Cs2AlCl5 in P4/mmm, No. 123 was studied in DSH, where its computed band gap equals 7.65 eV.

Within hybrid DFT (HSE06), InAl3As4 in Pmm2, No. 25 is found to have a computed band gap of 1.99 eV.

Within r²SCAN-L, B1 ZrC is found to have a computed band gap of 0.00 eV.

Within hybrid DFT (HSE06), Sn2Zn4SeTe5 in P3m1 is found to have a computed band gap of 0.00 eV.

Within GW (G0W0 from HSE06), B2AsSb in P-4m2, No. 115 (+1.5% shear strain between [100] and [001]) is found to have a computed band gap of 1.48 eV.

Ga2BP3 in Cmc21 (+1.5% uniaxial strain along [010]) was studied in hybrid DFT (HSE06), where its computed band gap equals 1.69 eV.

OsGaTl in I4mm, No. 107 was studied in WC, where its computed band gap equals 0.00 eV.

Al5P4As in I-4m2 was studied in DD-r²SCANH, where its computed band gap equals 2.48 eV.

Within hybrid DFT (HSE06), In7P5As2 in R3m is found to have a computed band gap of 0.88 eV.

BaNi3 in R-3m (+2% uniaxial strain along [0001]) was studied in DFT-PBEsol, where its computed band gap equals 0.00 eV.

Within PBEsol+DMFT, TaNi in P4/nmm is found to have a computed band gap of 0.00 eV.

Ag4Al in C2/m, No. 12 (on the lattice of Ag4In) was studied in DFT-PBEsol, where its computed band gap equals 0.00 eV.